Calculated properties

Mn substituting for Ru at the metastable form of the coincidence interface of RuAl(110) with O-terminated α-quartz SiO2(0001), one solute atom per 1.26 nm², matched at 10:6 surface cells, rotated by 0°, SiO2 strained by 1.1% and -1%; PBEsol (remark: the same calculation in r2SCAN missed its lab check; an idealized interface, with no sites tried inside the SiO2; the partner has distorted; the clean interface may be only metastable; the interface was relaxed in a higher electronic state; the conductor would break within itself first; the fracture surfaces are metastable; the bare oxygen-rich face may have a lower form); Rice-Wang change in the work of separation per solute atom (negative if embrittling) (solute on the RuAl fracture surface) 0.13 eV
zinc-blende SiGe (space group F-43m), Li migration by the interstitial mechanism, an ordered alloy, path: the lowest for long-range travel, charge +1; r²SCAN (remark: not checked against measurements); migration barrier 0.57 eV
GaN, Fe–vacancy complex (Fe_Ga–v_N), charge +1, spin 5/2, about Cs symmetry, nucleus: N with 1 Fe at 1.94 Å and 3 Ga at 1.95 to 1.96 Å, 1.94 Å from the atom with the most spin; PBEsol on HSE06 geometries; isotropic ¹⁴N hyperfine coupling a 4.05 MHz; axial ¹⁴N hyperfine coupling b (A∥ = a + 2b) 0.77 MHz; quadrupole coupling eQVzz/h of ¹⁴N -0.55 MHz; net spin on the atom (in its Voronoi cell) 0.211 electrons
GaAs, missing Ga atom, charge 0, spin 3/2, about C3v symmetry, nucleus: As with 4 Ga at 2.45 to 2.47 Å, 4.02 Å from the atom with the most spin, mean of 3 alike; DD-PBE0 on HSE06 geometries (remark: the isotropic part lacks core polarization); isotropic ⁷⁵As hyperfine coupling a 10.5 MHz; axial ⁷⁵As hyperfine coupling b (A∥ = a + 2b) 5.42 MHz
monoclinic HfO2 (space group P21/c), Sn on Hf's site, charge -2, atom: Sn with 7 O at 2.14 to 2.60 Å, part of the defect; PBEsol ΔSCF on r²SCAN geometries (remark: such values missed their lab check, which had only other elements); core-level Sn 3d binding-energy shift (relative to Sn on Hf's site at charge 0) -2.19 eV
fluorinated bixbyite Y2O3(111) slab with 3.1 bridge-site F atoms per nm² of surface, surface Y atom (bonded to 4 O and 2 F; 1.0 Å below the surface's top heavy atom; one of 3 alike); PBEsol ΔSCF on r²SCAN+rVV10 geometries (remark: its lab check passed, but had no case like this; its calibration, in a metal, may not carry over; less sure for a transition metal in a compound); core-level Y 3d5/2 binding energy (from the vacuum level, calibrated to one measured line) 161.55 eV
clean Ru(0001) surface, reaction RuO4 → RuO3* + O* at a full inhibitor layer of trichloro(propyl)silane (bound by Si(nPr)Cl3 → SiC3H7Cl* + 2 Cl*; 1.3 per nm²), cell footprint 1.57 nm²; rev-vdW-DF2//r²SCAN+rVV10 (remark: not checked against measurements; other bonds change too); reaction energy (from the separated reactants to the adsorbed products) -5.16 eV
non-crystalline In-Zn oxide of metal composition In:Zn = 1:3, O atom (of a hydroxyl; neighbours Zn at 2.09 Å (which has 4 O), Zn at 2.13 Å (5 O), In at 2.19 Å (6 O); H at 0.976 Å; 0.98 Å from the defect) at interstitial H (charge -1; as a hydroxyl; nearest metals Zn at 2.3 Å, Zn at 2.5 Å, Zn at 2.6 Å, In at 2.7 Å and Zn at 3.0 Å); HSE06 on r²SCAN geometries (remark: such values missed their lab check; a learned potential made the glass; it may ionize in a larger cell; metals trap two of the electrons, and in HSE06 such forms are almost never as stable as charge +1); quadrupole coupling C_Q of ¹⁷O -5.14 MHz; field-gradient asymmetry η 0.33
glassy InGaZnO4, O atom (neighbours In at 2.05 Å (which has 5 O), In at 2.06 Å (5 O), In at 2.19 Å (6 O)), quenched structure 4, no defects, broadening of 1 eV, energy axis shifted so the ZnO peak matches experiment; LAK with a full core hole on r²SCAN geometries (remark: not checked against measurements; a learned potential made the glass); peak cross-section of the O K-edge absorption (1st of 4 peaks) 0.89 Mb; peak cross-section of the O K-edge absorption (2nd of 4 peaks) 0.74 Mb; peak cross-section of the O K-edge absorption (3rd of 4 peaks) 0.58 Mb; peak cross-section of the O K-edge absorption (4th of 4 peaks) 0.40 Mb
beta-Si3N4 (space group P6_3/m, No. 176), Ge–vacancy complex (Ge_Si–v_N), N site, CN = 3 (Si), d_avg = 1.74 Å, M = 1 μB (q = -2), 0 μB (q = -3), metastable at q = -2; DD-r²SCAN (remark: it has rearranged away from the named sites; such values missed their lab check); relaxation energy (charge -2, from the geometry of charge -3) 1.09 eV; Huang Rhys factor (charge -2, from the geometry of charge -3) 28; effective phonon energy (charge -2, along the -2/-3 configuration coordinate) 33 meV; relaxation energy (charge -3, from the geometry of charge -2) 1.15 eV; Huang Rhys factor (charge -3, from the geometry of charge -2) 29; effective phonon energy (charge -3, along the -2/-3 configuration coordinate) 34 meV
MoCl4 on Mo(110) with 10.7 preadsorbed Si atoms per nm², 1.12 nm² of surface per periodic cell; r²SCAN+rVV10//rev-vdW-DF2 (remark: the same calculation in rev-vdW-DF2 missed its lab check on clean surfaces; an adsorbed state may be short-lived; it may split as it lands); change in adsorption energy from the clean surface (positive if weaker) 3.44 eV
interstitial H in amorphous In-Zn-O with an In/Zn atomic ratio of 1/2, charge state -1, present as –OH, cation shell of O: Zn (1.93 Å), In (2.27 Å), Zn (2.36 Å), second O neighbor of H at 1.68 Å; r²SCAN (remark: a learned potential made the glass; this method's wavenumbers just missed their lab check); harmonic O-H stretch wavenumber 3245 cm-1; O-H bond length 0.986 Å; Bader charge of H 0.59 e
bare CoSi2(111) slab whose topmost trilayer is Si–Co–Si, C atom (bonded to 3 H and N) of intact adsorbed MeNH2, adsorbate coverage of 0.91 per nm²; r²SCAN on r²SCAN+rVV10 geometries; Bader charge of C (ground state) 0.23 e; Bader charge of C (with the core hole, counting its charge) -0.82 e; adsorbate's gain of Bader electrons with the core hole (which overstates the charge transfer) 0.37
fourth transition state in the aqueous cleavage of the Si-N bond of Si(NH2)2F-NHSiH3 (a cluster model of silicon nitride) by water (helped by H2SO4), 3 further explicit waters, etchant at 1 mol/L, its parts already together, associative path; at this point: H transfer; B3LYP-D4/C-PCM; Si-N distance (bond to the leaving group) 1.767 Å; magnitude of the imaginary frequency 530 cm-1
a single Rh adatom on Si(111), with one F on each top Si atom; PBEsol (remark: the same calculation in r2SCAN+rVV10 missed its lab check on metal adatoms; it lies within the top layers, so is no ordinary adatom; an idealized termination); adsorption energy from the free atom (negative if bound) -6.066 eV
wz-Ga0.75Sc0.25N with a cation-site Y concentration of 16.7%, fully relaxed, single Ga28Sc12Y8N48 SQS, single domain; r²SCAN (remark: not checked against measurements); elastic constant C11 243 GPa; elastic constant C12 134 GPa; elastic constant C13 118 GPa; elastic constant C33 188 GPa; elastic constant C44 72 GPa
amorphous In-Ga-Zn oxide (In:Ga:Zn = 1:4:1), O atom (bonded to 2 Ga and 1 Zn; 3.04 Å from the defect) at an O vacancy holding two H (charge 0; as two H on metals; the missing O was bonded to 3 Ga; nearest metals Ga at 1.8 Å, Ga at 2.0 Å, Ga at 2.4 Å, Ga at 2.8 Å and Zn at 3.2 Å); HSE06 on r²SCAN geometries (remark: such values missed their lab check; a learned potential made the glass); quadrupole coupling C_Q of ¹⁷O 5.35 MHz
BH3* dissociation to BH2* + H* at the (0001) surface of cobalt; RPBE//rev-vdW-DF2; activation barrier from the adsorbed reactant 0.28 eV; energy of the transition state relative to the gas-phase reactant -1.38 eV
free-standing (001) slab of polar orthorhombic (Pca21) ZrO2 with 4 cation layers, polar axis c, each side gains 2 H2O for every 27 Å² cell, face names follow the film's polarization when cut; r²SCAN+rVV10 (remark: not checked against measurements; the film left that phase as it relaxed, and what it became depends on the search; sensitive to the arrangement of H; the k-mesh can miss a band edge); ionisation energy (polarization's positive face) 5.22 eV; ionisation energy (polarization's negative face) 5.23 eV; electron affinity (polarization's positive face) 0.71 eV; electron affinity (polarization's negative face) 0.73 eV; calculated band gap (counting any surface states) 4.50 eV
the aqueous cleavage of the Si-O bond of Si(OH)2(O⁻)-OSiH3 (a cluster model of SiO2 in an alkali) by acid hydrolysis with H3O⁺, 3 further explicit waters, etchant at 1 mol/L, associative path; ωB97M-V/C-PCM//B3LYP-D4 (remark: this method missed its lab check; the change with temperature is unreliable); log10 of the Eyring rate per bond in s⁻¹ (80 °C, 1 mol/L of etchant) 0.3; log10 of the Eyring rate per bond in s⁻¹ (160 °C, 1 mol/L of etchant) 2.3
non-crystalline In–Ga–Zn oxide with [In]:[Ga]:[Zn] = 2:1:1, In atom (neighbours O at 2.08, 2.10, 2.20, 2.20, 2.22 and 2.35 Å; nearest metal Ga at 3.05 Å; 2.58 Å from the defect) at interstitial H (charge +1; as a hydroxyl; nearest metals Zn at 2.3 Å, In at 2.6 Å, In at 2.7 Å, In at 2.9 Å and In at 2.9 Å); LAK on r²SCAN geometries (remark: such values missed their lab check, which had only other elements; a learned potential made the glass); quadrupole coupling C_Q of ¹¹⁵In 260 MHz; field-gradient asymmetry η 0.08
wurtzite Al0.75Sc0.25N with Ca on 2.08% of the cation sites and O on 2.08% of the anion sites, stress-free, one quasi-random Al35Sc12CaN47O cell, single domain; PBEsol (remark: the same calculation in r2SCAN+rVV10 missed its lab check); piezoelectric constant d33 19.7 pm/V; piezoelectric constant d31 -7.3 pm/V; piezoelectric constant d15 -3.3 pm/V; piezoelectric constant d33,f of a clamped film (along c) 11.12 pm/V
low quartz (SiO2), C–Cu complex (C_Si–Cu_i), charge state +2, total spin 1/2, approximate point group C1; HSE06; net spin on all the C atoms 0.00 electrons; net spin on all the Cu atoms 0.75 electrons; net spin on all the O atoms 0.25 electrons; net spin on all the Si atoms 0.00 electrons
an adlayer of atomic O on Al/Rh-terminated RhAl(110), 1.01 nm² cell; rev-vdW-DF2; work function (1.0 per nm²) 5.09 eV; mean Bader charge per adsorbate (1.0 per nm²) -1.49 e; work function (4.0 per nm²) 5.43 eV; mean Bader charge per adsorbate (4.0 per nm²) -1.50 e; work function (5.9 per nm²) 5.78 eV; mean Bader charge per adsorbate (5.9 per nm²) -1.47 e
amorphous In2O3, O atom (neighbours In at 2.10 Å (which has 5 O), In at 2.25 Å (6 O), In at 2.25 Å (6 O), In at 2.30 Å (6 O)), defect-free, quenched sample 1, 1 eV broadening, energy scale calibrated to ZnO's measured peak; r²SCAN with half a core hole (remark: such values missed their lab check; a learned potential made the glass); onset of the O K-edge absorption (where the cross-section reaches 0.25 Mb) 531.45 eV; centroid of the O K-edge absorption (over 528 to 548 eV) 537.97 eV; peak energy of the O K-edge absorption (1st of 2 peaks) 533.4 eV; peak energy of the O K-edge absorption (2nd of 2 peaks) 536.7 eV
bilayer InSe (parallel, AbbA BccB stacking), stacking notation starts at the bottom, capitals mark anions; HSE06 on r²SCAN+rVV10 geometries (remark: not checked against measurements); calculated band gap 1.87 eV
amorphous In-Ga-Zn oxide (In:Ga:Zn = 10:1:1), O atom (bonded to 4 In; 2.96 Å from the defect) (the lower in coupling of 2 such) at an O vacancy (charge 0; the missing O was bonded to 3 In; nearest metals In at 1.7 Å, In at 2.1 Å, In at 2.1 Å, In at 3.1 Å and In at 3.6 Å); LAK on r²SCAN geometries (remark: such values missed their lab check; a learned potential made the glass; the sign means little, as η is near 1); quadrupole coupling C_Q of ¹⁷O -1.24 MHz
gas-phase dissociative electron attachment e⁻ + HfCp2Me → HfCpMe + Cp⁻; r²SCAN-D4//ωB97X-D3(BJ) (remark: not checked against measurements); thermochemical threshold energy at 0 K 2.96 eV
reaction Ni(dmap)2(g) + 4 SiH2I2(g) → NiSi2(s) + 2 CH3N(CH3)CH2C(CH3)O(g) + 2 SiI4(g) + 5 H2(g), dmap: 1-dimethylamino-2-propoxide; ωB97M(2) with measured sublimation enthalpies and rev-vdW-DF2's formation energy of the solid (remark: the same calculation in ωB97M-V missed its lab check); reaction enthalpy at 298 K 0.26 eV
HfZrO4 (space group Pc), Mg on Hf's site, polar orthorhombic phase, Hf and Zr in alternate (001) planes, charge -1, spin 1/2, about C1 symmetry; DD-PBE0 on HSE06 geometries; net spin on all the Hf atoms -0.01 electrons; net spin on all the Mg atoms 0.00 electrons; net spin on all the O atoms 1.03 electrons; net spin on all the Zr atoms -0.02 electrons
first intermediate in the aqueous cleavage of the B-N bond of B(OH)2-NHB(NH2)2 (a cluster model of boron nitride) by water (helped by H3PO4), 3 further explicit waters, etchant at 1 mol/L, associative path; at this point: adduct; B3LYP-D4/C-PCM; B-N distance (bond to the leaving group) 1.612 Å
SnH2(CF3) → SnH(CF3) + H (gas phase); PBE0-D3(BJ)//ωB97X-D3(BJ) (remark: not checked against measurements); bond dissociation energy at 0 K 1.89 eV